Within GGA-PBEsol, a neutral Zn monovacancy in Sr₂AgZn (P4/mmm, no. 123) (32-atom cell, from the pure elements) is found to have a formation energy of 0.48 eV.
Sc₄Ru₃Co (I4/mmm, no. 139) was studied in GGA-PBEsol, where its volume equals 15.6 Å³ per atom.
Sb substituting for Ge (site 1 of 5) in SnSi6C2Ge5 (P1) (1 in 10) was studied in r²SCAN, where its lattice constant a equals 3.783 Å, its lattice constant b equals 6.511 Å, its lattice constant c equals 11.13 Å, its mean distance from the doped site to its 4 nearest neighbours equals 2.566 Å and its change in volume per atom equals 2.141 %.
Within TM, neutral antisite Rh on the Zn sublattice in ordered Mg₀.₅Zn₀.₅HfRh₂ (R3̄m, no. 166) (32-atom cell, from the pure elements) (remark: doubtful: it includes the strain energy of another functional's geometry) is found to have a formation energy of 1.48 eV.
Within LDA, a 2D slab of BiRhBr₆ (C2, no. 5) (2 layers) is found to have a mean electron effective mass of 1.71 electron masses.
Within r²SCAN, the (010) surface of Li2TeS3 (P21/c) (17.0 Å film) is found to have an electron affinity of 5.56 eV.
The (100) surface of Fr5AuBr4 (I4/mmm) (5.2 Å film) was studied in HISS, where its computed band gap equals 3.43 eV.
Within GGA-PBEsol, a neutral N monovacancy (site 4 of 8) in ordered In₀.₂₅Ga₀.₃₇₅Al₀.₃₇₅N (Cm, no. 8) (32-atom cell) (remark: doubtful) is found to have a net spin moment of the cell of 0.500 μB and a largest spin moment on one atom of 0.021 μB.